DFT results

## LiVTiSe4 (Cm), (010) surface, 3.5 Å film
DFT-HSE06 results
remark: doubtful: it includes the strain energy of another functional's geometry
surface energy: 0.25 J/m²

## η-manganese(II) nitride, As substituting for Mn (AsMn) (5-fold site), substitution level 1/24
HSE03 results
net spin moment of the cell: 5.022 μB
largest spin moment on one atom: 3.885 μB

## Y2Pd6B (R-3m), (10-11) surface, 9.7 Å film
r²SCAN+SOC results
work function: 4.43 eV

## Pt2Ni (I4/mmm), (100) surface, 8.1 Å film
optB86b-vdW results
theoretical band gap: 0.00 eV

## Cr2O8Sr3 (R-3m, rhombohedral), neutral Sr vacancy (VSr) (10-fold site), supercell of 26 atoms
DFT-r2SCAN results
density of states within about 0.4 eV of the Fermi level: 0.375 states/eV per atom
spin polarisation near the Fermi level: 64.35 %
net spin moment of the cell: 2 μB
largest spin moment on one atom: 0.983 μB

## Hf3Mn2S8 (C2/m, monoclinic)
DFT-HSE06 results
remark: doubtful: two programs disagree under PBEsol
volume: 21.6 Å³ per atom

## AuInO2 (R-3m)
DFT-HSE06 results
lattice constant a: 3.327 Å
lattice constant c: 18.46 Å
density: 9.680 g/cm³
mean distance to the nearest neighbour: 2.077 Å
mean distance from Au to its 2 nearest neighbours: 2.043 Å

## AuPd2Sn4 (C2/m, monoclinic)
DFT-HSE06 results
density of states within about 0.4 eV of the Fermi level: 0.315 states/eV per atom